Simulation summary

* Ce₂SiO₄Se [Pbcm]: r2SCAN+U electron density of states mass 14 m_e, effective density of conduction states at 300 K 1.4e+21 per cm³, distance to the next conduction band of its spin 0.00 eV, distance to the conduction bottom of the other spin 0.79 eV, hole mass 20 m_e, hole density of states mass 6.3 m_e
* Ti₄CuSnN₂ [P6̄m2]: DFT-r2SCAN field gradient Vzz (N) -0.16 ×10²¹ V/m², field gradient's asymmetry (N) 0.00, quadrupole coupling size (N) 0.077 MHz, highest NQR line (N) 0.058 MHz
* Sr₃Ca₄Sn₄ [Immm]: DFT-r2SCAN computed band gap 0.20 eV
* TaHSe [P3̄m1]: r2SCAN+rVV10 volume 14.6 Å³/atom
* Zr₂Pd₂Ag [P4/mbm]: DFT-r2SCAN states at the Fermi level 0.77 per eV per atom
* KLiIn2O4 [Cmcm]: DFT-r2SCAN nearest neighbours (Li–O) 1.87 Å, nearest neighbours (In–O) 2.16 Å, nearest neighbours (K–O) 2.67 Å
* SrFe2(PO4)2·2H2O [C2/m]: r2SCAN+U shifted to the HSE06 gap refractive index at 589 nm (along b) 1.70, refractive index at 589 nm (at 23° from a) 1.71, refractive index at 589 nm (at 49° from c) 1.74
* Tb(SeO₃)Cl [Pnma]: DFT-r2SCAN elastic constant (C11) 36.5 GPa, elastic constant (C12) 11.8 GPa, elastic constant (C13) 38.5 GPa, elastic constant (C22) 170 GPa, elastic constant (C23) 26.6 GPa, elastic constant (C33) 115 GPa
* CaLa₂O₄ [Pnma]: DFT-r2SCAN electron mass (along c) 0.94 m_e, electron mass (along a) 1.3 m_e, electron mass (along b) 2.2 m_e
* CrPd₉Sb₂ [P4/mmm]: DFT-r2SCAN elastic constant (C11) 222 GPa, elastic constant (C12) 133 GPa, elastic constant (C13) 134 GPa, elastic constant (C33) 213 GPa, elastic constant (C44) 65.5 GPa, elastic constant (C66) 67.8 GPa
* SrRh₂Ge₂ [I4/mmm]: DFT-r2SCAN resistivity times mean free path along worst axis 23.8 ×10⁻¹⁶ Ω m²
* Na5CmO4 [Immm]: DFT-r2SCAN electron mass (along c) 0.36 m_e, electron mass (along a) 0.40 m_e, electron mass (along b) 0.42 m_e
* La₃Sb₂P [Fddd]: r2SCAN+rVV10 mean Bader charge (La) 1.63 e, mean Bader charge (Sb) -1.57 e, mean Bader charge (P) -1.76 e
* CeEuO₂Br₂ [P4mm]: r2SCAN+rVV10 plasma frequency 0.23 eV, rms Fermi velocity 0.17 ×10⁵ m/s, resistivity times mean free path 179 ×10⁻¹⁶ Ω m², lowest plasma frequency 0.03 eV, highest plasma frequency 0.29 eV, resistivity times mean free path along best axis 121 ×10⁻¹⁶ Ω m²
* V₆RhGe [Pm3̄]: DFT-r2SCAN mean Bader basin volume (V) 11.3 Å³, mean Bader basin volume (Rh) 20.3 Å³, mean Bader basin volume (Ge) 18.4 Å³
* LiTb₂CuO₂Se₂ [P4̄m2]: DFT-r2SCAN distance to the next valence band 0.00 eV
* double perovskite Sr₂NdTaO₆: DFT-r2SCAN quadrupole coupling size (Ta) 373 MHz, highest NQR line (Ta) 74.9 MHz
* SrYSb [I4/mmm]: r2SCAN+rVV10 mean Bader basin volume (Sr) 22.5 Å³, mean Bader basin volume (Y) 24.8 Å³, mean Bader basin volume (Sb) 52.0 Å³
* Pd₂AuGa [Fmmm]: DFT-r2SCAN electrons per atom (filled shells, Ga 4p) 2.0, band centre from the Fermi level (filled shells, Ga 4p) -4.37 eV
* VPt₉Zn₂ [P4/mmm]: DFT-r2SCAN bulk modulus 243 GPa
* CaCuAu₄Al₂ [R3̄m]: DFT-r2SCAN bulk modulus 87 GPa
* Cu₃Sb(PO₄)₄ [Pm]: DFT-r2SCAN volume 11.3 Å³/atom
* AgBiPdS3 [P212121]: DFT-r2SCAN electron mass (along c) 0.81 m_e, electron mass (along b) 0.89 m_e, electron mass (along a) 1.3 m_e
* Hf₂Zr₃Si₄ [P2₁/c]: DFT-r2SCAN formation energy -0.87 eV/atom
* YMg₃Pd₄ [P4/mmm]: DFT-r2SCAN plasma frequency 5.27 eV, rms Fermi velocity 7.92 ×10⁵ m/s, resistivity times mean free path 14.9 ×10⁻¹⁶ Ω m², lowest plasma frequency 2.73 eV, highest plasma frequency 6.16 eV, resistivity times mean free path along best axis 11.3 ×10⁻¹⁶ Ω m²
* K₃GaS₃ [C2/m]: DFT-HSE06 computed least direct gap 3.96 eV, computed band gap with spin-orbit coupling 3.85 eV
* Sr₂Ag₄In₃Sn [P4̄m2]: DFT-r2SCAN reflectance (450 nm) 53 %, reflectance (550 nm) 70 %, reflectance (633 nm) 73 %, reflectance (650 nm) 73 %
* LaAu₆In [Pmm2]: DFT-r2SCAN interband ε2 (0.5 eV) 80, interband ε2 (0.75 eV) 63, interband ε2 (1 eV) 49, interband ε2 (1.25 eV) 33, interband ε2 (1.5 eV) 27, interband ε2 (2 eV) 13
* MgZn₂Sb₂ [P3̄m1]: DFT-r2SCAN formation energy -0.19 eV/atom
* Sr₅Mg₄Zn [P4/mmm]: DFT-r2SCAN resistivity times mean free path along worst axis 17.2 ×10⁻¹⁶ Ω m²
* K₂PbZr₃O₈ [R3m]: DFT-HSE06 computed least direct gap 5.00 eV, computed band gap with spin-orbit coupling 4.63 eV, computed least direct gap with spin-orbit coupling 4.69 eV
* ZnFeAlO₄ [Imma]: DFT-HSE06 computed band gap 3.01 eV